Simulation summary

We ran PBEsol on off-center O on the Si site in cubic cobalt disilicide (No. 225) (remark: not checked against measurements) and found that its formation energy relative to the most stable O site in the extreme Co-rich limit, where a native defect has zero formation energy is 1.75 eV.